Relaxed structures from a DFT study of Ni(EtCp) adsorbed on Ni/Si-terminated NiSi(111) precovered with 1.3 (EtCp) per nm²

They can include metastable forms and reference structures, such as a clean host or a free molecule. Learned potentials proposed many of the starting structures, and made any amorphous part.

A slab (C21H27Ni57Si64), relaxed in rev-vdW-DF2 with the first 68 atoms held:
169
Lattice="12.7812 0 0 -2.3901 12.0786 0 0 0 27.5" pbc="T T F"
Si 12.391 1.375 6
Si 5.402 4.395 6
Si 11.195 7.415 6
Si 4.207 10.434 6
Ni 7.761 0.351 6.214
Ni 0.773 3.371 6.214
Ni 6.566 6.391 6.214
Ni -0.422 9.41 6.214
Si 2.795 2.331 6.349
Si 8.588 5.351 6.349
Si 1.6 8.37 6.349
Si 7.393 11.39 6.349
Si 8.068 2.721 6.425
Si 1.08 5.741 6.425
Si 6.873 8.76 6.425
Si -0.115 11.78 6.425
Ni 10.09 1.681 6.56
Ni 3.102 4.701 6.56
Ni 8.895 7.721 6.56
Ni 1.907 10.74 6.56
Si 5.46 0.657 6.774
Si 11.253 3.677 6.774
Si 4.265 6.697 6.774
Si 10.058 9.716 6.774
Ni 4.741 2.824 7.511
Ni 10.534 5.844 7.511
Ni 3.546 8.863 7.511
Ni 9.339 11.883 7.511
Ni 1.213 1.257 7.78
Ni 7.007 4.277 7.78
Ni 0.018 7.296 7.78
Ni 5.811 10.316 7.78
Si 7.483 0.404 8.517
Si 0.494 3.424 8.517
Si 6.288 6.443 8.517
Si -0.701 9.463 8.517
Ni 8.646 2.4 8.731
Ni 1.658 5.42 8.731
Ni 7.451 8.439 8.731
Ni 0.463 11.459 8.731
Si 10.668 1.36 8.866
Si 3.16 1.75 8.942
Si 3.68 4.379 8.866
Si 8.953 4.77 8.942
Si 9.473 7.399 8.866
Si 1.965 7.789 8.942
Si 2.485 10.419 8.866
Si 7.758 10.809 8.942
Ni 5.182 0.71 9.077
Ni 10.975 3.73 9.077
Ni 3.987 6.749 9.077
Ni 9.78 9.769 9.077
Si 6.345 2.706 9.291
Si -0.643 5.725 9.291
Si 5.15 8.745 9.291
Si -1.838 11.765 9.291
Ni -0.167 1.853 10.028
Ni 5.627 4.873 10.028
Ni -1.362 7.892 10.028
Ni 4.432 10.912 10.028
Ni 9.087 0.286 10.296
Ni 2.099 3.305 10.296
Ni 7.892 6.325 10.296
Ni 0.903 9.345 10.296
Si 8.368 2.453 11.033
Si 1.38 5.472 11.033
Si 7.173 8.492 11.033
Si 0.185 11.512 11.033
Ni 9.526 4.456 11.242
Ni 2.53 7.46 11.241
Ni 3.739 1.452 11.262
Ni 8.342 10.508 11.262
Si 5.721 0.35 11.435
Si 11.022 0.796 11.425
Si 11.526 3.397 11.422
Si 4.051 3.783 11.444
Si 4.538 6.398 11.405
Si 10.356 9.419 11.412
Si 9.852 6.799 11.492
Si 2.844 9.817 11.479
Ni 6.077 2.713 11.574
Ni -0.907 5.751 11.609
Ni 4.877 8.75 11.577
Ni -2.133 11.788 11.564
Si 6.054 10.766 11.73
Si 1.469 1.697 11.763
Si 7.247 4.749 11.753
Si 0.241 7.782 11.776
Ni -0.489 9.947 12.538
Ni 7.627 0.875 12.606
Ni 0.655 3.878 12.608
Ni 6.455 6.936 12.57
Ni 9.905 2.317 12.83
Ni 2.91 5.314 12.828
Ni 8.769 8.375 12.82
Ni 1.763 11.347 12.874
Ni 11.443 0.377 13.625
Ni 4.581 3.353 13.649
Si 9.213 4.385 13.646
Si 2.192 7.363 13.644
Si 7.933 10.4 13.639
Si 3.401 1.322 13.666
Ni 3.367 9.409 13.702
Ni 10.404 6.459 13.755
Ni 1.056 1.509 13.92
Ni 6.881 4.743 13.926
Si 4.838 5.648 13.896
Ni 5.649 10.673 13.882
Si -1.798 11.345 13.936
Si 6.77 2.527 13.998
Si 11.844 2.655 13.998
Ni -0.125 7.772 13.962
Si 5.415 8.47 13.983
Si 10.694 8.874 14.035
Si -0.164 5.55 14.053
Si 3.656 11.721 14.09
Si 2.323 3.56 14.218
Si 8.164 6.622 14.162
Si 9.239 0.607 14.274
Si 1.155 9.604 14.266
Ni 6.167 6.774 15.41
C 7.074 1.713 15.725
C 0.157 4.63 15.738
C 12.002 3.393 15.798
C 6.169 0.462 15.868
C 8.506 1.173 16.006
C 1.582 4.043 15.951
H 5.154 0.705 16.222
H 11.016 3.614 16.238
H 9.173 1.945 16.429
C 0.036 2.369 16.536
H 6.811 2.458 16.503
H 2.255 4.734 16.486
H 3.328 2.009 16.624
H -0.078 5.335 16.557
H 8.031 10.278 16.576
C 1.337 2.734 16.656
H 9.68 5.723 16.698
H 8.644 11.926 16.652
H 9.031 8.17 16.754
C 4.566 11.681 16.815
H -0.532 12.034 16.823
C 8.236 0.019 16.943
H 12.403 1.427 16.896
H 3.926 7.606 16.946
H 4.612 4.979 17.078
C 5.292 5.827 17.133
C 4.932 7.207 17.06
C 6.137 7.977 17.131
H 6.191 9.062 17.11
C 6.708 5.747 17.246
C 2.456 1.989 17.31
H 7.289 4.829 17.305
C 7.25 7.08 17.26
H 4.134 10.822 17.335
C 8.19 11.128 17.258
C 8.678 7.47 17.532
C 9.648 6.296 17.639
C 2.142 0.549 17.707
H 10.667 6.661 17.833
C 6.877 11.586 17.901
H 8.921 10.822 18.022
H 3.018 0.071 18.169
H 2.786 2.57 18.194
H 1.312 0.502 18.429
H 9.368 5.613 18.455
H 8.693 8.048 18.474
H 6.443 10.775 18.51
H 9.499 0.327 18.61

A slab (C21H27Ni57Si64), relaxed in rev-vdW-DF2 with the first 68 atoms held:
169
Lattice="12.7812 0 0 -2.3901 12.0786 0 0 0 27.5" pbc="T T F"
Si 12.391 1.375 6
Si 5.402 4.395 6
Si 11.195 7.415 6
Si 4.207 10.434 6
Ni 7.761 0.351 6.214
Ni 0.773 3.371 6.214
Ni 6.566 6.391 6.214
Ni -0.422 9.41 6.214
Si 2.795 2.331 6.349
Si 8.588 5.351 6.349
Si 1.6 8.37 6.349
Si 7.393 11.39 6.349
Si 8.068 2.721 6.425
Si 1.08 5.741 6.425
Si 6.873 8.76 6.425
Si -0.115 11.78 6.425
Ni 10.09 1.681 6.56
Ni 3.102 4.701 6.56
Ni 8.895 7.721 6.56
Ni 1.907 10.74 6.56
Si 5.46 0.657 6.774
Si 11.253 3.677 6.774
Si 4.265 6.697 6.774
Si 10.058 9.716 6.774
Ni 4.741 2.824 7.511
Ni 10.534 5.844 7.511
Ni 3.546 8.863 7.511
Ni 9.339 11.883 7.511
Ni 1.213 1.257 7.78
Ni 7.007 4.277 7.78
Ni 0.018 7.296 7.78
Ni 5.811 10.316 7.78
Si 7.483 0.404 8.517
Si 0.494 3.424 8.517
Si 6.288 6.443 8.517
Si -0.701 9.463 8.517
Ni 8.646 2.4 8.731
Ni 1.658 5.42 8.731
Ni 7.451 8.439 8.731
Ni 0.463 11.459 8.731
Si 10.668 1.36 8.866
Si 3.16 1.75 8.942
Si 3.68 4.379 8.866
Si 8.953 4.77 8.942
Si 9.473 7.399 8.866
Si 1.965 7.789 8.942
Si 2.485 10.419 8.866
Si 7.758 10.809 8.942
Ni 5.182 0.71 9.077
Ni 10.975 3.73 9.077
Ni 3.987 6.749 9.077
Ni 9.78 9.769 9.077
Si 6.345 2.706 9.291
Si -0.643 5.725 9.291
Si 5.15 8.745 9.291
Si -1.838 11.765 9.291
Ni -0.167 1.853 10.028
Ni 5.627 4.873 10.028
Ni -1.362 7.892 10.028
Ni 4.432 10.912 10.028
Ni 9.087 0.286 10.296
Ni 2.099 3.305 10.296
Ni 7.892 6.325 10.296
Ni 0.903 9.345 10.296
Si 8.368 2.453 11.033
Si 1.38 5.472 11.033
Si 7.173 8.492 11.033
Si 0.185 11.512 11.033
Ni 3.726 1.441 11.241
Ni 9.528 4.449 11.222
Ni 2.535 7.478 11.317
Ni 8.337 10.505 11.289
Si 5.713 0.356 11.434
Si 11.03 0.786 11.398
Si 11.531 3.401 11.393
Si 4.067 3.765 11.443
Si 4.545 6.399 11.418
Si 10.341 9.402 11.415
Si 9.846 6.792 11.507
Si 2.833 9.834 11.494
Ni 6.079 2.726 11.591
Ni -0.901 5.746 11.594
Ni 4.859 8.761 11.558
Ni -2.136 11.772 11.55
Si 6.051 10.765 11.731
Si 1.465 1.687 11.826
Si 7.256 4.752 11.757
Si 0.231 7.771 11.776
Ni -0.492 9.935 12.51
Ni 7.619 0.872 12.594
Ni 0.657 3.869 12.604
Ni 6.487 6.94 12.558
Ni 2.925 5.301 12.744
Ni 9.894 2.287 12.79
Ni 8.786 8.369 12.867
Ni 1.753 11.373 12.901
Ni 11.45 0.352 13.587
Si 3.447 1.392 13.641
Si 9.21 4.344 13.626
Ni 4.599 3.456 13.69
Ni 10.452 6.423 13.736
Ni 3.345 9.42 13.71
Si 7.942 10.393 13.686
Si 2.218 7.297 13.774
Si 11.831 2.649 13.894
Ni 6.859 4.792 13.931
Si 5.407 8.455 13.874
Ni 5.644 10.669 13.882
Si -1.76 11.355 13.897
Ni 1.081 1.542 14.044
Si 6.773 2.574 13.971
Si 4.831 5.787 14.009
Ni -0.107 7.733 13.977
Si -0.157 5.504 14.094
Si 8.217 6.562 14.149
Si 10.725 8.865 14.069
Si 3.66 11.746 14.111
Si 9.246 0.598 14.249
Si 2.361 3.629 14.198
Si 1.109 9.599 14.214
Ni 3.998 7.424 15.357
C 7.097 1.774 15.691
C 11.99 3.262 15.707
C 0.143 4.503 15.754
C 6.176 0.545 15.878
C 1.572 3.915 15.933
C 8.523 1.215 15.954
H 5.164 0.813 16.215
C 0.06 2.119 16.211
H 11.034 3.403 16.235
H 9.199 1.988 16.355
C 1.368 2.489 16.385
H -0.236 11.802 16.402
H 12.421 1.156 16.505
H 6.866 2.539 16.459
H 7.53 8.254 16.458
H 3.411 1.923 16.552
H 2.194 4.497 16.62
H -0.113 5.156 16.608
H 6.741 5.815 16.613
C 4.568 11.79 16.845
C 8.26 0.072 16.901
H 1.752 6.72 16.982
C 2.789 7.043 17.045
H 7.708 11.084 16.999
C 2.463 1.761 17.101
H 3.985 5.125 17.089
C 3.95 6.213 17.094
C 3.233 8.402 17.096
H 2.588 9.277 17.051
C 5.112 7.051 17.215
C 4.656 8.398 17.203
H 5.298 9.272 17.219
C 2.24 0.274 17.353
C 6.514 6.563 17.399
C 7.574 7.661 17.388
H 4.122 10.976 17.415
H 8.584 7.23 17.457
C 6.967 11.523 17.699
H 1.321 0.094 17.933
H 0.691 11.925 17.918
H 10.544 1.253 18.067
H 2.607 2.29 18.066
H 7.444 8.355 18.232
H 6.564 10.69 18.296
H 6.563 6.008 18.354
C 10.081 0.429 18.63
H 8.489 11.997 19.189
H 9.381 0.869 19.355

A slab (C21H27Ni57Si64), relaxed in rev-vdW-DF2 with the first 68 atoms held:
169
Lattice="12.7812 0 0 -2.3901 12.0786 0 0 0 27.5" pbc="T T F"
Si 12.391 1.375 6
Si 5.402 4.395 6
Si 11.195 7.415 6
Si 4.207 10.434 6
Ni 7.761 0.351 6.214
Ni 0.773 3.371 6.214
Ni 6.566 6.391 6.214
Ni -0.422 9.41 6.214
Si 2.795 2.331 6.349
Si 8.588 5.351 6.349
Si 1.6 8.37 6.349
Si 7.393 11.39 6.349
Si 8.068 2.721 6.425
Si 1.08 5.741 6.425
Si 6.873 8.76 6.425
Si -0.115 11.78 6.425
Ni 10.09 1.681 6.56
Ni 3.102 4.701 6.56
Ni 8.895 7.721 6.56
Ni 1.907 10.74 6.56
Si 5.46 0.657 6.774
Si 11.253 3.677 6.774
Si 4.265 6.697 6.774
Si 10.058 9.716 6.774
Ni 4.741 2.824 7.511
Ni 10.534 5.844 7.511
Ni 3.546 8.863 7.511
Ni 9.339 11.883 7.511
Ni 1.213 1.257 7.78
Ni 7.007 4.277 7.78
Ni 0.018 7.296 7.78
Ni 5.811 10.316 7.78
Si 7.483 0.404 8.517
Si 0.494 3.424 8.517
Si 6.288 6.443 8.517
Si -0.701 9.463 8.517
Ni 8.646 2.4 8.731
Ni 1.658 5.42 8.731
Ni 7.451 8.439 8.731
Ni 0.463 11.459 8.731
Si 10.668 1.36 8.866
Si 3.16 1.75 8.942
Si 3.68 4.379 8.866
Si 8.953 4.77 8.942
Si 9.473 7.399 8.866
Si 1.965 7.789 8.942
Si 2.485 10.419 8.866
Si 7.758 10.809 8.942
Ni 5.182 0.71 9.077
Ni 10.975 3.73 9.077
Ni 3.987 6.749 9.077
Ni 9.78 9.769 9.077
Si 6.345 2.706 9.291
Si -0.643 5.725 9.291
Si 5.15 8.745 9.291
Si -1.838 11.765 9.291
Ni -0.167 1.853 10.028
Ni 5.627 4.873 10.028
Ni -1.362 7.892 10.028
Ni 4.432 10.912 10.028
Ni 9.087 0.286 10.296
Ni 2.099 3.305 10.296
Ni 7.892 6.325 10.296
Ni 0.903 9.345 10.296
Si 8.368 2.453 11.033
Si 1.38 5.472 11.033
Si 7.173 8.492 11.033
Si 0.185 11.512 11.033
Ni 3.726 1.441 11.242
Ni 9.528 4.449 11.222
Ni 2.535 7.478 11.317
Ni 8.337 10.505 11.289
Si 5.713 0.356 11.434
Si 11.03 0.786 11.399
Si 11.531 3.401 11.393
Si 4.067 3.765 11.443
Si 4.546 6.399 11.418
Si 10.341 9.402 11.415
Si 9.846 6.792 11.508
Si 2.833 9.834 11.494
Ni -2.136 11.772 11.55
Ni 6.08 2.726 11.591
Ni -0.901 5.746 11.595
Ni 4.859 8.762 11.559
Si 6.051 10.765 11.731
Si 1.465 1.687 11.826
Si 7.256 4.752 11.758
Si 0.231 7.771 11.776
Ni -0.492 9.935 12.51
Ni 7.619 0.873 12.595
Ni 0.657 3.869 12.605
Ni 6.487 6.94 12.558
Ni 2.925 5.301 12.744
Ni 9.894 2.287 12.79
Ni 8.787 8.37 12.867
Ni 1.753 11.374 12.901
Ni 11.451 0.353 13.587
Si 3.448 1.392 13.641
Si 9.209 4.345 13.625
Ni 4.599 3.457 13.69
Ni 10.452 6.424 13.737
Ni 3.345 9.42 13.71
Si 7.942 10.394 13.686
Si 2.219 7.297 13.774
Si 11.831 2.65 13.894
Ni 6.859 4.793 13.932
Si 5.407 8.454 13.875
Ni 5.644 10.669 13.882
Si -1.76 11.356 13.897
Ni 1.081 1.543 14.045
Si 6.774 2.575 13.972
Si 4.831 5.788 14.01
Ni -0.106 7.733 13.977
Si -0.157 5.504 14.094
Si 10.725 8.866 14.069
Si 3.66 11.746 14.111
Si 9.247 0.599 14.249
Si 2.361 3.63 14.198
Si 8.216 6.563 14.152
Si 1.11 9.6 14.213
Ni 3.998 7.424 15.359
C 7.098 1.774 15.691
C 11.989 3.263 15.707
C 0.142 4.504 15.754
C 6.177 0.546 15.879
C 1.571 3.916 15.933
C 8.524 1.215 15.954
H 5.164 0.814 16.215
C 0.059 2.119 16.211
H 11.033 3.404 16.235
H 9.2 1.988 16.356
C 1.367 2.49 16.385
H -0.232 11.802 16.401
H 12.421 1.157 16.505
H 6.867 2.539 16.459
H 7.535 8.252 16.48
H 3.41 1.925 16.557
H 2.193 4.497 16.621
H -0.113 5.157 16.608
H 6.74 5.815 16.623
C 4.568 11.79 16.846
C 8.26 0.072 16.902
H 1.75 6.726 16.982
C 2.787 7.047 17.047
H 2.591 9.281 17.049
H 7.707 11.081 17.001
C 2.461 1.762 17.103
H 3.979 5.128 17.095
C 3.946 6.215 17.098
C 3.234 8.406 17.096
C 5.11 7.05 17.22
C 4.656 8.399 17.205
H 5.3 9.271 17.221
C 2.238 0.274 17.353
C 6.51 6.56 17.411
C 7.572 7.656 17.409
H 4.122 10.977 17.417
H 8.58 7.223 17.483
C 6.967 11.523 17.701
H 1.316 0.093 17.927
H 0.686 11.926 17.924
H 10.548 1.25 18.066
H 2.601 2.29 18.069
H 7.437 8.348 18.254
H 6.562 10.691 18.299
H 6.553 6.001 18.364
C 10.083 0.428 18.63
H 8.489 11.995 19.191
H 9.383 0.871 19.354

A slab (C21H27Ni57Si64), relaxed in rev-vdW-DF2 with the first 68 atoms held:
169
Lattice="12.7812 0 0 -2.3901 12.0786 0 0 0 27.5" pbc="T T F"
Si 12.391 1.375 6
Si 5.402 4.395 6
Si 11.195 7.415 6
Si 4.207 10.434 6
Ni 7.761 0.351 6.214
Ni 0.773 3.371 6.214
Ni 6.566 6.391 6.214
Ni -0.422 9.41 6.214
Si 2.795 2.331 6.349
Si 8.588 5.351 6.349
Si 1.6 8.37 6.349
Si 7.393 11.39 6.349
Si 8.068 2.721 6.425
Si 1.08 5.741 6.425
Si 6.873 8.76 6.425
Si -0.115 11.78 6.425
Ni 10.09 1.681 6.56
Ni 3.102 4.701 6.56
Ni 8.895 7.721 6.56
Ni 1.907 10.74 6.56
Si 5.46 0.657 6.774
Si 11.253 3.677 6.774
Si 4.265 6.697 6.774
Si 10.058 9.716 6.774
Ni 4.741 2.824 7.511
Ni 10.534 5.844 7.511
Ni 3.546 8.863 7.511
Ni 9.339 11.883 7.511
Ni 1.213 1.257 7.78
Ni 7.007 4.277 7.78
Ni 0.018 7.296 7.78
Ni 5.811 10.316 7.78
Si 7.483 0.404 8.517
Si 0.494 3.424 8.517
Si 6.288 6.443 8.517
Si -0.701 9.463 8.517
Ni 8.646 2.4 8.731
Ni 1.658 5.42 8.731
Ni 7.451 8.439 8.731
Ni 0.463 11.459 8.731
Si 10.668 1.36 8.866
Si 3.16 1.75 8.942
Si 3.68 4.379 8.866
Si 8.953 4.77 8.942
Si 9.473 7.399 8.866
Si 1.965 7.789 8.942
Si 2.485 10.419 8.866
Si 7.758 10.809 8.942
Ni 5.182 0.71 9.077
Ni 10.975 3.73 9.077
Ni 3.987 6.749 9.077
Ni 9.78 9.769 9.077
Si 6.345 2.706 9.291
Si -0.643 5.725 9.291
Si 5.15 8.745 9.291
Si -1.838 11.765 9.291
Ni -0.167 1.853 10.028
Ni 5.627 4.873 10.028
Ni -1.362 7.892 10.028
Ni 4.432 10.912 10.028
Ni 9.087 0.286 10.296
Ni 2.099 3.305 10.296
Ni 7.892 6.325 10.296
Ni 0.903 9.345 10.296
Si 8.368 2.453 11.033
Si 1.38 5.472 11.033
Si 7.173 8.492 11.033
Si 0.185 11.512 11.033
Ni 3.733 1.425 11.236
Ni 8.34 10.506 11.244
Ni 9.524 4.452 11.257
Ni 2.537 7.492 11.272
Si 5.73 0.356 11.427
Si 11.538 3.371 11.421
Si 4.523 6.392 11.401
Si 9.829 6.828 11.434
Si 10.339 9.438 11.416
Si 2.86 9.831 11.449
Si 11.041 0.759 11.504
Si 4.043 3.767 11.468
Ni 6.079 2.707 11.568
Ni -0.94 5.743 11.57
Ni 4.88 8.756 11.587
Ni -2.1 11.795 11.603
Si 6.075 10.766 11.736
Si 1.447 1.739 11.771
Si 7.229 4.751 11.754
Si 0.261 7.738 11.763
Ni 0.692 3.906 12.544
Ni 6.439 6.93 12.534
Ni 7.643 0.866 12.6
Ni -0.534 9.921 12.609
Ni 9.924 2.328 12.838
Ni 8.742 8.368 12.817
Ni 1.744 11.348 12.829
Ni 2.93 5.301 12.855
Si 3.396 1.304 13.639
Si 9.135 4.368 13.642
Ni 11.581 0.423 13.738
Ni 4.611 3.35 13.673
Ni 10.269 6.429 13.665
Si 2.199 7.366 13.677
Ni 3.353 9.394 13.669
Si 8.02 10.439 13.656
Ni 1.06 1.728 13.944
Ni 6.849 4.74 13.933
Si 4.837 5.68 13.914
Ni -0.13 7.546 13.928
Ni 5.677 10.657 13.88
Si 6.792 2.514 14.01
Si 11.864 2.811 14.034
Si -0.591 5.3 13.952
Si 5.419 8.444 14.01
Si 10.668 8.717 14.006
Si -1.384 11.594 14.04
Si 3.656 11.698 14.053
Si 9.305 0.583 14.235
Si 2.378 3.524 14.241
Si 8.08 6.657 14.196
Si 1.116 9.633 14.239
Ni 6.14 6.737 15.488
C 7.113 1.661 15.716
C -1.059 10.706 15.737
C 6.184 0.426 15.841
C 10.795 9.464 15.807
C 8.54 1.098 15.957
C 0.368 10.128 15.964
H 5.184 0.679 16.228
H 9.796 9.687 16.215
H 9.21 1.836 16.428
H 6.871 2.386 16.516
H 1.041 10.83 16.486
H -1.302 11.422 16.545
C -1.178 8.466 16.584
H 8.083 4.185 16.704
H 9.733 6.049 16.722
H 2.085 8.072 16.654
C 0.119 8.837 16.701
H 7.5 10.544 16.685
C 4.599 11.576 16.703
C 5.902 11.94 16.782
H 0.589 6.059 16.983
H 3.736 6.771 17.033
H 11.191 7.53 16.958
C 4.816 6.719 17.138
H 5.199 4.511 17.183
C 5.59 5.526 17.231
C 5.714 7.832 17.202
H 5.437 8.88 17.165
H 4.17 10.679 17.157
H 11.013 0.597 17.282
C 7.042 7.312 17.321
C 6.967 5.875 17.361
H 7.951 7.905 17.412
C 1.235 8.1 17.366
C 7.022 11.196 17.448
C 8.091 4.898 17.547
C 9.477 5.524 17.655
H 10.241 4.75 17.814
C 0.891 6.689 17.835
C 10.496 0.012 18.059
H 1.602 8.711 18.214
H 6.609 10.523 18.216
H 1.752 6.212 18.324
H 7.875 4.298 18.45
H 9.538 6.24 18.49
H 0.063 6.7 18.559
H 8.864 11.481 18.573
H 10.07 0.714 18.791
